Al₃Nb (space group I4/mmm, tetragonal), cadmium incorporated on the aluminum sublattice, lowest-energy inequivalent site, rich limits bounded by the elemental phases or spontaneous vacancy formation, competing compounds not considered by RPBE on r2SCAN geometries (remark: not checked against measurements) -> solution energy (Nb-rich, Cd from bulk Cd) 0.67 eV, solution energy (Al-rich, Cd from bulk Cd) 1.23 eV
added Ir atom in a-Si:H (H content 10 at.%), charge state -1, EF at midgap, averaged over the lowest-energy site of each cell by HSE06 on r2SCAN geometries (remark: not checked against measurements; a learned potential made the glass; the glass settled further in some cells) -> solution energy (against a free Ir atom) -7.65 eV
Ni2Si (space group Pnma), interstitial S, most stable site, S taken from H2S with release of H2 by PBEsol on rescaled r2SCAN geometries (remark: not checked against measurements; the small cell strains the interstitial, raising its energy) -> solution energy (without zero-point energy) 4.35 eV, solution energy (with zero-point energy from r2SCAN) 4.28 eV
RuSi (space group Pm-3m, cubic), hafnium incorporated on the silicon sublattice, element-rich limits at μi = μi(pure element) or where a vacancy formation energy reaches zero, other compounds neglected by PBEsol on r2SCAN geometries (remark: not checked against measurements) -> solution energy (Ru-rich, Hf from bulk Hf) -0.79 eV, solution energy (Si-rich, Hf from bulk Hf) 0.13 eV
Ti₂N (space group P4₂/mnm, tetragonal), bromine interstitial, preferred site, Br chemical potential from Br₂(g) by RPBE on rescaled r2SCAN geometries (remark: not checked against measurements) -> solution energy (without zero-point energy) 4.27 eV, solution energy (with zero-point energy from r2SCAN) 4.31 eV
VN (space group P-6m2, hexagonal), iridium interstitial by RPBE on r2SCAN geometries (remark: not checked against measurements; it pushes an atom of N off its site) -> solution energy (against bulk Ir) 12.57 eV
Sc interstitial in hydrogenated amorphous silicon nitride (a-SiN:H, 20 at.% H), charge state +1, EF at midgap, averaged over the lowest-energy site of each cell by PBEsol on r2SCAN geometries (remark: not checked against measurements; the glass is a bond-switching model; the guest binds to a flaw of the glass in some cells) -> solution energy (against bulk Sc) -1.77 eV, solution energy (against a free Sc atom) -6.30 eV
single interstitial Cu atom in a-Ta₂N, atom relaxed after insertion at the largest voids, unweighted mean over sites by RPBE on r2SCAN geometries (remark: not checked against measurements; a learned potential made the glass; an estimate, as the glass settled further at some sites) -> solution energy (against bulk Cu) 0.29 eV
single interstitial La atom in a-La₂Si₂O₇, charge state +1, EF at midgap, averaged over the lowest-energy site of each cell by HSE06 on r2SCAN geometries (remark: not checked against measurements; a learned potential made the glass) -> solution energy (against a free La atom) -6.03 eV
WSi₂ (space group I4/mmm, tetragonal), germanium incorporated on the tungsten sublattice, element-rich limits at μi = μi(pure element) or where a vacancy formation energy reaches zero, other compounds neglected by DFT-r2SCAN (remark: not checked against measurements; may not be converged with the cell's size) -> solution energy (W-rich, Ge from bulk Ge) 6.03 eV, solution energy (Si-rich, Ge from bulk Ge) 5.10 eV
Mo3Al (space group Pm-3n), Ti on Al's site, rich limits set by the pure elements or spontaneous vacancies, ignoring other compounds by PBEsol on r2SCAN geometries (remark: not checked against measurements) -> solution energy (Mo-rich, Ti from bulk Ti) -0.13 eV, solution energy (Al-rich, Ti from bulk Ti) 0.83 eV
Au (space group Fm-3m, cubic), fluorine interstitial, most favorable site, F 4-fold coordinated to Au, μ_F referenced to HF consumed and H₂ formed by r2SCAN+rVV10 on rescaled r2SCAN geometries (remark: not checked against measurements) -> solution energy (without zero-point energy) 2.66 eV, solution energy (with zero-point energy from r2SCAN) 2.60 eV